r2SCAN with spin–orbit coupling predicts that hole carriers in MgB2C2 (Pnnm) has a Seebeck coefficient at 300 K (doping 1e+18 per cm³) of 489 μV/K, a Seebeck coefficient at 300 K (doping 1e+19 per cm³) of 294 μV/K, a Seebeck coefficient at 300 K (doping 1e+20 per cm³) of 126 μV/K and a Seebeck coefficient at 300 K (doping 1e+21 per cm³) of 59 μV/K. r2SCAN with spin–orbit coupling gives electrons as charge carriers in RbSrPO4 (Pnma) a Seebeck coefficient at 300 K (doping 1e+18 per cm³) of -391 μV/K, a Seebeck coefficient at 300 K (doping 1e+19 per cm³) of -201 μV/K and a Seebeck coefficient at 300 K (doping 1e+20 per cm³) of -62 μV/K. r2SCAN with spin–orbit coupling gives electrons in Mg5TeSe4 (I-4m2) a Seebeck coefficient at 300 K (doping 1e+18 per cm³) of -306 μV/K, a Seebeck coefficient at 300 K (doping 1e+19 per cm³) of -130 μV/K and a Seebeck coefficient at 300 K (doping 1e+20 per cm³) of -33 μV/K. r2SCAN with spin–orbit coupling gives hole carriers in MoO2F2 (Cmcm) a Seebeck coefficient at 300 K (doping 1e+18 per cm³) of 667 μV/K, a Seebeck coefficient at 300 K (doping 1e+19 per cm³) of 468 μV/K, a Seebeck coefficient at 300 K (doping 1e+20 per cm³) of 270 μV/K and a Seebeck coefficient at 300 K (doping 1e+21 per cm³) of 82 μV/K. r2SCAN with spin–orbit coupling gives hole carriers in In2BP3O12 (P6_3/m) (remark: The holes are so heavy that they may hop rather than move in bands, which the calculation assumes) a Seebeck coefficient at 300 K (doping 1e+18 per cm³) of 770 μV/K, a Seebeck coefficient at 300 K (doping 1e+19 per cm³) of 572 μV/K, a Seebeck coefficient at 300 K (doping 1e+20 per cm³) of 374 μV/K and a Seebeck coefficient at 300 K (doping 1e+21 per cm³) of 181 μV/K. HSE06 with spin–orbit coupling gives electrons as charge carriers in NASICON-type AgTi2(PO4)3 (remark: The electrons are so heavy that they may hop rather than move in bands, which the calculation assumes) a Seebeck coefficient at 300 K (doping 1e+18 per cm³) of -723 μV/K, a Seebeck coefficient at 300 K (doping 1e+19 per cm³) of -525 μV/K, a Seebeck coefficient at 300 K (doping 1e+20 per cm³) of -327 μV/K and a Seebeck coefficient at 300 K (doping 1e+21 per cm³) of -133 μV/K. HSE06 with spin–orbit coupling predicts that holes in MoO3 (Cmcm) has a Seebeck coefficient at 300 K (doping 1e+18 per cm³) of 722 μV/K, a Seebeck coefficient at 300 K (doping 1e+19 per cm³) of 524 μV/K, a Seebeck coefficient at 300 K (doping 1e+20 per cm³) of 325 μV/K and a Seebeck coefficient at 300 K (doping 1e+21 per cm³) of 131 μV/K. HSE06 with spin–orbit coupling gives hole carriers in CuIn3P2S2 (P-4m2) a Seebeck coefficient at 300 K (doping 1e+18 per cm³) of 577 μV/K, a Seebeck coefficient at 300 K (doping 1e+19 per cm³) of 382 μV/K, a Seebeck coefficient at 300 K (doping 1e+20 per cm³) of 210 μV/K and a Seebeck coefficient at 300 K (doping 1e+21 per cm³) of 58 μV/K. r2SCAN with spin–orbit coupling gives holes in Sc2Te3 (P-31c) (remark: The undoped crystal's own electrons and holes change the coefficient by 10 μV/K or more up to 10¹⁸ per cm³ at 300 K, up to 10¹⁹ at 600 K and up to 10²⁰ at 900 K, and the second set's often at heavier doping and lower temperature too. Those values hang on the gap, and on giving electrons and holes the same relaxation time. r2SCAN usually makes a gap too narrow. HSE06 gives these bands a gap of 0.54 eV) a Seebeck coefficient at 300 K (doping 1e+18 per cm³) of 277 μV/K, a Seebeck coefficient at 300 K (doping 1e+19 per cm³) of 159 μV/K and a Seebeck coefficient at 300 K (doping 1e+20 per cm³) of 52 μV/K. HSE06 with spin–orbit coupling gives hole carriers in Ba2Ca2Sb2S (I4/mmm) a Seebeck coefficient at 300 K (doping 1e+18 per cm³) of 407 μV/K, a Seebeck coefficient at 300 K (doping 1e+19 per cm³) of 223 μV/K, a Seebeck coefficient at 300 K (doping 1e+20 per cm³) of 96 μV/K and a Seebeck coefficient at 300 K (doping 1e+21 per cm³) of 17 μV/K. r2SCAN with spin–orbit coupling gives hole carriers in Ga8BiAs7 (F-43m) (remark: The undoped crystal's own electrons and holes change the coefficient by 10 μV/K or more up to 10¹⁹ per cm³ at 300 K, up to 10¹⁹ at 600 K and up to 10²⁰ at 900 K, and the second set's often at heavier doping and lower temperature too. Those values, of which some even have their sign reversed, hang on the gap, and on giving electrons and holes the same relaxation time. r2SCAN can close a real gap) a Seebeck coefficient at 300 K (doping 1e+18 per cm³) of 11 μV/K, a Seebeck coefficient at 300 K (doping 1e+19 per cm³) of 188 μV/K, a Seebeck coefficient at 300 K (doping 1e+20 per cm³) of 77 μV/K and a Seebeck coefficient at 300 K (doping 1e+21 per cm³) of 27 μV/K. r2SCAN with spin–orbit coupling gives hole carriers in Ag2HgGeTe4 (I-4) (remark: The undoped crystal's own electrons and holes change the coefficient by 10 μV/K or more up to 10¹⁹ per cm³ at 300 K, up to 10¹⁹ at 600 K and up to 10²⁰ at 900 K, and the second set's often at heavier doping and lower temperature too. Those values, of which some even have their sign reversed, hang on the gap, and on giving electrons and holes the same relaxation time. r2SCAN usually makes a gap too narrow. HSE06 gives these bands a gap of 0.33 eV) a Seebeck coefficient at 300 K (doping 1e+18 per cm³) of -18 μV/K, a Seebeck coefficient at 300 K (doping 1e+19 per cm³) of 195 μV/K, a Seebeck coefficient at 300 K (doping 1e+20 per cm³) of 97 μV/K and a Seebeck coefficient at 300 K (doping 1e+21 per cm³) of 32 μV/K. r2SCAN with spin–orbit coupling predicts that holes in WGe2 (I4/mmm) (remark: The undoped crystal's own electrons and holes change the coefficient by 10 μV/K or more up to 10²¹ per cm³ at 300 K, up to 10²¹ at 600 K and up to 10²¹ at 900 K, and the second set's often at heavier doping and lower temperature too. Those values, of which some even have their sign reversed, hang on the overlap, and on giving electrons and holes the same relaxation time. HSE06 gives these bands no gap) has a Seebeck coefficient at 300 K (doping 1e+18 per cm³) of -6 μV/K, a Seebeck coefficient at 300 K (doping 1e+19 per cm³) of -5 μV/K, a Seebeck coefficient at 300 K (doping 1e+20 per cm³) of -3 μV/K and a Seebeck coefficient at 300 K (doping 1e+21 per cm³) of 10 μV/K. r2SCAN with spin–orbit coupling predicts that electrons as charge carriers in La4YN5 (I4) (remark: The undoped crystal's own electrons and holes change the coefficient by 10 μV/K or more up to 10¹⁸ per cm³ at 600 K and up to 10¹⁹ at 900 K, and the second set's often at heavier doping and lower temperature too. Those values hang on the gap, and on giving electrons and holes the same relaxation time. r2SCAN usually makes a gap too narrow. HSE06 gives these bands a gap of 0.92 eV) has a Seebeck coefficient at 300 K (doping 1e+18 per cm³) of -368 μV/K, a Seebeck coefficient at 300 K (doping 1e+19 per cm³) of -182 μV/K and a Seebeck coefficient at 300 K (doping 1e+20 per cm³) of -56 μV/K. r2SCAN with spin–orbit coupling gives electrons as charge carriers in As2Se3 (C2/m) (remark: The undoped crystal's own electrons and holes change the coefficient by 10 μV/K or more up to 10¹⁹ per cm³ at 900 K, and the second set's often at heavier doping and lower temperature too. Those values hang on the gap, and on giving electrons and holes the same relaxation time. r2SCAN usually makes a gap too narrow. HSE06 gives these bands a gap of 1.03 eV) a Seebeck coefficient at 300 K (doping 1e+18 per cm³) of -442 μV/K, a Seebeck coefficient at 300 K (doping 1e+19 per cm³) of -247 μV/K, a Seebeck coefficient at 300 K (doping 1e+20 per cm³) of -84 μV/K and a Seebeck coefficient at 300 K (doping 1e+21 per cm³) of -37 μV/K. hybrid DFT (HSE06) gives electrons in PrBi2O4Cl (P4/mmm) a Seebeck coefficient at 300 K (doping 1e+18 per cm³) of -346 μV/K, a Seebeck coefficient at 300 K (doping 1e+19 per cm³) of -162 μV/K and a Seebeck coefficient at 300 K (doping 1e+20 per cm³) of -46 μV/K. HSE06 with spin–orbit coupling gives electrons in Sr2(CN2)Cl2 (C2/m) a Seebeck coefficient at 300 K (doping 1e+18 per cm³) of -402 μV/K, a Seebeck coefficient at 300 K (doping 1e+19 per cm³) of -212 μV/K and a Seebeck coefficient at 300 K (doping 1e+20 per cm³) of -66 μV/K. r2SCAN with spin–orbit coupling gives electrons as charge carriers in MgZn4Te5 (P3m1) a Seebeck coefficient at 300 K (doping 1e+18 per cm³) of -250 μV/K, a Seebeck coefficient at 300 K (doping 1e+19 per cm³) of -110 μV/K and a Seebeck coefficient at 300 K (doping 1e+20 per cm³) of -44 μV/K. HSE06 with spin–orbit coupling gives hole carriers in K2PtC2 (P-3m1) a Seebeck coefficient at 300 K (doping 1e+18 per cm³) of 689 μV/K, a Seebeck coefficient at 300 K (doping 1e+19 per cm³) of 490 μV/K, a Seebeck coefficient at 300 K (doping 1e+20 per cm³) of 292 μV/K and a Seebeck coefficient at 300 K (doping 1e+21 per cm³) of 90 μV/K. HSE06 with spin–orbit coupling gives electrons as charge carriers in Tl2CS3 (C2/c) a Seebeck coefficient at 300 K (doping 1e+18 per cm³) of -556 μV/K, a Seebeck coefficient at 300 K (doping 1e+19 per cm³) of -360 μV/K, a Seebeck coefficient at 300 K (doping 1e+20 per cm³) of -175 μV/K and a Seebeck coefficient at 300 K (doping 1e+21 per cm³) of -56 μV/K. HSE06 with spin–orbit coupling gives electrons in Cd2SiO4 (Fddd) a Seebeck coefficient at 300 K (doping 1e+18 per cm³) of -350 μV/K, a Seebeck coefficient at 300 K (doping 1e+19 per cm³) of -166 μV/K and a Seebeck coefficient at 300 K (doping 1e+20 per cm³) of -46 μV/K. r2SCAN with spin–orbit coupling gives electrons as charge carriers in NaBa4CuO4(CO3)2 (I-42m) a Seebeck coefficient at 300 K (doping 1e+18 per cm³) of -587 μV/K, a Seebeck coefficient at 300 K (doping 1e+19 per cm³) of -389 μV/K, a Seebeck coefficient at 300 K (doping 1e+20 per cm³) of -191 μV/K and a Seebeck coefficient at 300 K (doping 1e+21 per cm³) of -34 μV/K. r2SCAN with spin–orbit coupling predicts that holes in Ca3UO6 (R-3) has a Seebeck coefficient at 300 K (doping 1e+18 per cm³) of 641 μV/K, a Seebeck coefficient at 300 K (doping 1e+19 per cm³) of 444 μV/K, a Seebeck coefficient at 300 K (doping 1e+20 per cm³) of 253 μV/K and a Seebeck coefficient at 300 K (doping 1e+21 per cm³) of 105 μV/K. HSE06 with spin–orbit coupling gives electrons as charge carriers in rock-salt CsF (Fm-3m) a Seebeck coefficient at 300 K (doping 1e+18 per cm³) of -382 μV/K, a Seebeck coefficient at 300 K (doping 1e+19 per cm³) of -193 μV/K, a Seebeck coefficient at 300 K (doping 1e+20 per cm³) of -62 μV/K and a Seebeck coefficient at 300 K (doping 1e+21 per cm³) of -41 μV/K.